Calculated properties

Formula & Space group & Theory & Result & experiment \\
\hline
Cs2K2Ni3In5 & P-3m1 & r2SCAN & theoretical density 3.51 g/cm³; formation energy with respect to competing phases 23 meV/atom; crystal binding energy relative to isolated atoms 2.60 eV per atom; electronic DOS g(EF) 0.45 per eV per atom & - \\
Os3TmB2 & #191 & PBE & theoretical density 15.78 g/cm³; formation energy with respect to competing phases 76 meV/atom; electronic DOS g(EF) 0.47 per eV per atom & - \\
AgSrP & #109 & r2SCAN & theoretical density 5.29 g/cm³; formation energy with respect to competing phases 61 meV/atom; crystal binding energy relative to isolated atoms 3.51 eV per atom & - \\
ZrCuRbTe3 & #63 & r2SCAN & theoretical density 5.52 g/cm³; formation energy with respect to competing phases -43 meV/atom; crystal binding energy relative to isolated atoms 3.82 eV per atom; electronic DOS g(EF) 0.05 per eV per atom & - \\
AlScSi & #216 & r2SCAN & theoretical density 2.95 g/cm³; formation energy with respect to competing phases 409 meV/atom; crystal binding energy relative to isolated atoms 4.31 eV per atom; electronic DOS g(EF) 0.48 per eV per atom & - \\
CsVO3H2 & #63 & r2SCAN+U+rVV10 & theoretical density 4.47 g/cm³; formation energy with respect to competing phases 81 meV/atom & - \\
CrAl3O6 & #155 & r2SCAN+U & theoretical density 4.32 g/cm³; formation energy with respect to competing phases 8 meV/atom & - \\
MnNiF8 & #12 & r2SCAN+U & theoretical density 3.74 g/cm³; formation energy with respect to competing phases 69 meV/atom; electronic DOS g(EF) 0.28 per eV per atom & - \\
Cu3Tl4F12 & #148 & r2SCAN & theoretical density 7.00 g/cm³; formation energy with respect to competing phases 41 meV/atom; crystal binding energy relative to isolated atoms 3.50 eV per atom & - \\
ThRuP & P63/mmc & PBEsol & theoretical density 10.57 g/cm³; electronic DOS g(EF) 1.03 per eV per atom & - \\
P2O5 (phosphoric anhydride) & #5 & r2SCAN+rVV10 & theoretical density 2.82 g/cm³; crystal binding energy relative to isolated atoms 5.17 eV per atom & P4O10 (H-form, R3c): density 2.3 g/cm³; P4O10 (phase not stated): cohesive energy 6734.3 kJ/mol (298 K) \\
NaNi2AlO6 & C2/m & PBEsol & theoretical density 3.83 g/cm³ & - \\
Os2Ta7B4 & #71 & PBE & theoretical density 16.11 g/cm³; formation energy with respect to competing phases 48 meV/atom; crystal binding energy relative to isolated atoms 8.18 eV per atom; electronic DOS g(EF) 0.54 per eV per atom & - \\
C7H8S2 & #1 & r2SCAN+D4 & theoretical density 1.28 g/cm³ & - \\
Ag2ZnSiS4 & Pc & PBE & theoretical density 4.25 g/cm³; formation energy with respect to competing phases -12 meV/atom; crystal binding energy relative to isolated atoms 3.37 eV per atom & density 4.366 g/cm³ (monoclinic, calculated from X-ray cell) \\
ZnBa2Sb2 & #72 & PBE & theoretical density 5.32 g/cm³; formation energy with respect to competing phases -57 meV/atom; crystal binding energy relative to isolated atoms 2.95 eV per atom & - \\